DFT results

* Na2CdSi(110) slab in #216, 9.9 Å slab: PBEsol (remark: doubtful: it includes the strain energy of another functional's geometry) surface formation energy 0.43 J m⁻²
* PtAuSn8(010) slab in #21, 17.6 Å slab: PBE surface formation energy 0.32 J m⁻²
* cubic CdF2(111) slab, 15.9 Å slab: PBEsol (remark: doubtful: it includes the strain energy of another functional's geometry) surface formation energy 0.62 J m⁻²
* Ge2Sb2Te5(010) slab in #8, 6.0 Å slab: vdW-DF-cx (remark: doubtful: it includes the strain energy of another functional's geometry) surface formation energy 0.31 J m⁻²
* BaCoFeAs2(100) slab in #119, 5.8 Å slab: CHGNet 0.3.0 (machine-learned potential) surface formation energy 0.62 J m⁻²
* rock-salt TiN(001) slab in #225, 6.3 Å slab: rev-vdW-DF2 (remark: doubtful: it includes the strain energy of another functional's geometry) surface formation energy 1.56 J m⁻²
* Pb5SSe2Te2(11-20) slab in #160, 4.4 Å slab: PBEsol surface formation energy 0.26 J m⁻²
* tetragonal TlSe in I4/mcm, (101) surface, 8.1 Å film: r²SCAN surface formation energy 0.37 J m⁻²
* TiNiSi2(001) slab in #59, 14.5 Å slab: PET-OMat-S (machine-learned potential) surface formation energy 0.98 J m⁻²
* PtNiGeSi(100) slab in #31, 10.7 Å slab: WC (remark: doubtful: it includes the strain energy of another functional's geometry) surface formation energy 1.81 J m⁻²
* rock-salt MgSe in Fm-3m, (001) surface, 10.9 Å film: MACE-MPA-0+D3(BJ) (machine-learned potential) surface formation energy 0.57 J m⁻²
* VW2Si6(001) slab in #69, 20.4 Å slab: RPBE (remark: doubtful: it includes the strain energy of another functional's geometry) surface formation energy 2.14 J m⁻²
* monoclinic Cu2SnS3(010) slab, 11.4 Å slab: PBE (remark: doubtful: it includes the strain energy of another functional's geometry) surface formation energy 0.38 J m⁻²
* HfSnO4(100) slab in #65, 6.7 Å slab: PBE (remark: doubtful: it includes the strain energy of another functional's geometry) surface formation energy 0.76 J m⁻²
* beta-Sn3N4(0001) slab, 8.6 Å slab: PBE+D3(BJ) (remark: doubtful: it includes the strain energy of another functional's geometry) surface formation energy 1.76 J m⁻²
* θ-Al2Cu in I4/mcm, (101) surface, 5.7 Å film: PET-OMat-S (machine-learned potential) surface formation energy 1.07 J m⁻²